compound  space group  case  theory  remark  result
zinc-blende GaP  F-43m  interstitial P, charge 0, spin 1/2, about Cs symmetry, nucleus: Ga with 4 P at 2.24 to 2.40 Å, 2.24 Å from the atom with the most spin  HSE  the isotropic part lacks core polarization  Fermi contact term for ⁶⁹Ga -52.3 MHz; axial hyperfine coupling constant b of ⁶⁹Ga (with A∥ = a + 2b) -3.17 MHz
bixbyite diindium trioxide  Ia-3, cubic  Ta on the In site, In(C2) site, q = +2, without phonon-carrier scattering, n_def = 1e20 cm⁻³, T = 300 K, RTA  r2SCAN + T-matrix and Boltzmann transport  this method missed its lab check on dopants that give free carriers; the defect's scattering is probably a little low  cut-off frequency below which phonon modes account for 50% of the lattice heat conduction 1.4 THz; cutoff phonon mean free path for 50% accumulation of κ_lat 130 nm